Computed values

In2Al3As4Sb (I-4m2) by PET-MAD-S 1.6 (machine-learned potential) → lowest zone-center optical phonon frequency (negative if imaginary) 48.84 cm^-1
PtAg15 (P-6m2) by EAM (force field) → lowest zone-center optical phonon frequency (negative if imaginary) 43.79 cm^-1
Tl3NbO4 (I-42m) by BEEF-vdW → lowest zone-center optical phonon frequency (negative if imaginary) -70.44 cm^-1
Sr2ZnNSb (P21/m) by SevenNet-0 (machine-learned potential) → lowest zone-center optical phonon frequency (negative if imaginary) 45.87 cm^-1
Cd4Hg4Se7Te (Pmm2) by Stillinger-Weber (force field) → lowest zone-center optical phonon frequency (negative if imaginary) 44.42 cm^-1
CaHgPH (R-3m) by MACE-MPA-0+D3(BJ) (machine-learned potential) → lowest zone-center optical phonon frequency (negative if imaginary) 52.94 cm^-1
SrAg4Sn (F-43m) by r2SCAN → lowest zone-center optical phonon frequency (negative if imaginary) 44.29 cm^-1
W3Ru4Ti (I4/mmm) by HISS → lowest zone-center optical phonon frequency (negative if imaginary) 76.15 cm^-1
Hf4Fe3Rh (P4/mmm) by MACE-MPA-0 (machine-learned potential) → lowest zone-center optical phonon frequency (negative if imaginary) 48.52 cm^-1
PbTeWO6 (P3) by PET-OMat-S (machine-learned potential) → lowest zone-center optical phonon frequency (negative if imaginary) 69.09 cm^-1
Y3AsO6 (R-3) by MACE-MPA-0 (machine-learned potential) → lowest zone-center optical phonon frequency (negative if imaginary) -215.4 cm^-1
Ru5CoPd3Pt (Pmm2) by MACE-MPA-0 (machine-learned potential) → lowest zone-center optical phonon frequency (negative if imaginary) 56.99 cm^-1
RbNaBa2P2 (P-4m2) by PET-OMat-S (machine-learned potential) → lowest zone-center optical phonon frequency (negative if imaginary) 42.35 cm^-1
Ti2Cu3Ni (Cmmm) by r2SCAN → lowest zone-center optical phonon frequency (negative if imaginary) 77.78 cm^-1
IrMn7 (Fm-3m) by MACE-MPA-0 (machine-learned potential) → lowest zone-center optical phonon frequency (negative if imaginary) -63.42 cm^-1
Zn6LaSc (P4/mmm) by PET-OMAD-S (machine-learned potential) → lowest zone-center optical phonon frequency (negative if imaginary) 20.99 cm^-1
Hg6S4SeTe (Cm) by PET-OMat-S (machine-learned potential) → lowest zone-center optical phonon frequency (negative if imaginary) 14.99 cm^-1
C2H4P4 (Cc) by r2SCAN+D3(BJ) → lowest zone-center optical phonon frequency (negative if imaginary) 13.28 cm^-1
SrZn5P4 (P-3m1) by MACE-MPA-0 (machine-learned potential) → lowest zone-center optical phonon frequency (negative if imaginary) -77.21 cm^-1
Ga4Al3N2As5 (Imm2) by PET-OMAD-S (machine-learned potential) → lowest zone-center optical phonon frequency (negative if imaginary) 48.12 cm^-1
In4AlSb5 (R-3m) by PET-MAD-S 1.6 (machine-learned potential) → lowest zone-center optical phonon frequency (negative if imaginary) 37.26 cm^-1
Ru2As3P (Pm) by PET-OMAD-S (machine-learned potential) → lowest zone-center optical phonon frequency (negative if imaginary) 126.2 cm^-1
MgHgSn2P4 (I-4) by PBEsol+D3 → lowest zone-center optical phonon frequency (negative if imaginary) 55.14 cm^-1
NbAg7 (Fm-3m) by PET-OMat-S (machine-learned potential) → lowest zone-center optical phonon frequency (negative if imaginary) 64.02 cm^-1
LuZrBi (P4/nmm) by PBEsol → lowest zone-center optical phonon frequency (negative if imaginary) 54.63 cm^-1
LaY4 (R-3m) by HSE06 → lowest zone-center optical phonon frequency (negative if imaginary) 36.39 cm^-1
SrCu3InTe4 (Ama2) by SevenNet-l3i5 (machine-learned potential) → lowest zone-center optical phonon frequency (negative if imaginary) 25.35 cm^-1
Ru6Sn5P (Immm) by PBEsol → lowest zone-center optical phonon frequency (negative if imaginary) -86.70 cm^-1
TiRu4Ge3 (I4/mmm) by PET-OMat-S (machine-learned potential) → lowest zone-center optical phonon frequency (negative if imaginary) 103.2 cm^-1
MgHg3S2Se2 (R3m) by SevenNet-l3i5 (machine-learned potential) → lowest zone-center optical phonon frequency (negative if imaginary) 21.49 cm^-1
GdScO3 (P63/mmc) by MACE-MPA-0 (machine-learned potential) → lowest zone-center optical phonon frequency (negative if imaginary) 68.21 cm^-1
TiNb2WC4 (R3m) by PET-OMAD-S (machine-learned potential) → lowest zone-center optical phonon frequency (negative if imaginary) 78.77 cm^-1